Computed values

At the r2SCAN ΔSCF on r2SCAN+rVV10 geometries level, a surface Si atom (bonded to 4 Si; 1.3 Å below the surface's top heavy atom; one of 9 alike) of bare Si(111), with adatoms and rest atoms (2×2) (remark: the real surface's full reconstruction is left out) shows a core-level Si 2p3/2 binding energy (from the vacuum level, calibrated to one measured line) of 104.15 eV, a core-level Si 2p3/2 binding-energy shift (relative to the substrate's own line) of 0.07 eV, an initial-state part of the Si 2p3/2 shift (relative to the substrate's own line) of 0.27 eV and a final-state (screening) part of the Si 2p3/2 shift (relative to the substrate's own line) of -0.20 eV.
According to HSE06 ΔSCF on r2SCAN+rVV10 geometries, a Si atom (in Cl2Si; bonded to 2 Cl, and to O and Si of the surface) of reacted SiCl2 (turned into Cl2HOSi (with OH from the slab, on Si)) on α-cristobalite SiO$_{2}$(101) surface with 4.9 single silanol groups per nm² (coverage 0.61 per nm²) (remark: its lab check passed, but had no case like this; other products may be lower) has a core-level Si 2p3/2 binding energy (from the vacuum level of the adsorbate-free surface, calibrated to one measured line) of 108.25 eV and a core-level Si 2p3/2 binding-energy shift (relative to the substrate's own line) of -0.44 eV.